First-principles data

1. orthorhombic GeSi (No. 44), neutral V_Si center (site 3 of 5), 30-atom simulation cell: GGA-PBEsol average outward relaxation of the first-neighbor shell around the defect -0.227 Å, greatest distance moved by any host atom 0.244 Å
2. rhombohedral GaInS3 (No. 161), neutral V_Ga center, 40-atom simulation cell: r²SCAN average outward relaxation of the first-neighbor shell around the defect 0.116 Å, greatest distance moved by any host atom 0.234 Å
3. monoclinic Ge5N8Si (No. 6), neutral V_N center (site 1 of 8), 28-atom simulation cell: GGA-PBE average outward relaxation of the first-neighbor shell around the defect -0.076 Å, greatest distance moved by any host atom 0.332 Å
4. Cd2PCl (R3m), neutral Cl-on-P antisite, 28-atom cell: GGA-PBEsol average outward relaxation of the first-neighbor shell around the defect -0.032 Å, greatest distance moved by any host atom 0.558 Å